DFT results

Compound & Case & Functional & Remark & Site-projected s spin magnetisation (PAW sphere) [electrons] & p-projected spin density integrated over the atomic PAW sphere [electrons] \\
\hline
amorphous InGaZnO4 & O atom (neighbours Zn at 1.97 Å (which has 4 O), Zn at 1.98 Å (5 O), Zn at 1.98 Å (4 O), Zn at 2.02 Å (4 O); 3.22 Å from the defect) at an O vacancy holding one H (charge 0; as H on metal; the missing O was bonded to 2 Ga and 1 Zn; nearest metals Ga at 1.9 Å, Zn at 2.5 Å, Ga at 2.9 Å, Ga at 3.0 Å and In at 3.6 Å) & DFT-r2SCAN & a learned potential made the glass; this form is never the stable one in HSE06 & 0.006 & 0.055 \\